* CsCl-type CoFe, -0.8% uniaxial strain along [001]: WC total magnetic moment per atom 2.2 Bohr magnetons per atom [observed: unstrained CoFe (CsCl type (B2), Pm-3m): saturation moment per atom = 2.35 μB (atomically ordered)]
* In<sub>2</sub>Sb<sub>2</sub>STe<sub>5</sub>, two-dimensional crystal: r2SCAN (remark: doubtful: the gap is so narrow that the bands may be crossed or inverted) calculated direct band gap 0.150 eV
* Ta<sub>3</sub>Cr<sub>5</sub> [Cmmm, orthorhombic]: PET-OMat-S (machine-learned potential) shear modulus (VRH average) 68.78 GPa, aggregate Young's modulus Y (VRH) 186.0 GPa, Poisson's ratio (Voigt–Reuss–Hill average) 0.352, v<sub>L</sub> (polycrystal) 5.053 km/s, transverse wave speed c<sub>T</sub> in a polycrystalline solid 2.412 km/s, Debye temperature Θ<sub>D</sub> from the average sound velocity 334.3 K
* VCrPt<sub>6</sub> [P4/mmm, tetragonal]: r2SCAN+SOC total magnetic moment per atom 0.5 Bohr magnetons per atom